First-principles data

HSE gives a nearest-neighbor Cl$_{O}$–F$_{i}$ pair in m-zirconia (charge +1, spin 1/2, on the O site with 3 Zr at a mean 2.09 Å, about C1 symmetry, nucleus: O with 3 Zr at 2.18 to 2.37 Å and 1 Cl at 2.21 Å, with the most spin) (remark: this charge is never the stable one) a ¹⁷O A-tensor eigenvalue of smallest magnitude of 52.4 MHz, an oxygen-17 hyperfine interaction tensor eigenvalue with the middle absolute value of 53.3 MHz, a ¹⁷O HFC principal value A$_{ii}$ (greatest in magnitude) of -268 MHz and a core-polarization contribution to the ¹⁷O isotropic hyperfine coupling constant of 93.4 MHz.
HSE predicts that a nearest-neighbor Y$_{Hf}$–V$_{O}$ pair in ferroelectric orthorhombic hafnium oxide (charge +2, spin 1/2, on the O site with 3 Hf at a mean 2.10 Å, about C1 symmetry, nucleus: O with 3 Hf at 2.05 to 2.33 Å and 1 O at 2.30 Å, 2.3 Å from the atom with the most spin) (remark: the electron may be partly the host's own) has a ¹⁷O A-tensor eigenvalue of smallest magnitude of 12.4 MHz, an oxygen-17 hyperfine interaction tensor eigenvalue with the middle absolute value of 13.5 MHz, a ¹⁷O HFC principal value A$_{ii}$ (greatest in magnitude) of -164 MHz and a core-polarization contribution to the ¹⁷O isotropic hyperfine coupling constant of 50.7 MHz.